YN(100) [Fm-3m] covered by HfO₂(10-1) [P2₁/c]
functional: r2SCAN+rVV10
work of separation per unit area: 1.97 J/m²
closest atomic contact across the interface: 2.12 Å
interface dipole: 1.12 eV

4H-SiC(000-1) covered by MgCu₂
functional: r2SCAN
interface energy per unit area: 1.57 J/m²